According to r2SCAN meta-GGA, Sc2ZrB5(0 1 0) surface in Cmcm has a surface formation energy of 1.43 J/m².

According to r²SCAN+rVV10, CuTe(0001) surface in P3m1 has a surface formation energy of 0.26 J/m².

According to r2SCAN meta-GGA, the (1-10) surface of Na3SbO in P-1 (remark: perhaps lowered by a distortion) has a surface formation energy of 0.41 J/m².

At the r2SCAN meta-GGA level, the (10-11) surface of kagome Fe3Sn2 in R-3m shows a surface formation energy of 1.06 J/m².

According to r²SCAN+rVV10, the (111) surface of Mg8MoSn7Sb16 in P-4 (remark: may be polar) has a surface formation energy of 0.63 J/m².

At the r²SCAN+rVV10 level, RbScTe2(1 0 0) surface in I4/mcm shows a surface formation energy of 0.26 J/m².

At the r2SCAN meta-GGA level, KTi5Se8(2 0 -1) surface in C2/m shows a surface formation energy of 0.23 J/m².

According to r2SCAN meta-GGA, Sr2InTaO6(0 1 0) surface in P21/c has a surface formation energy of 1.36 J/m².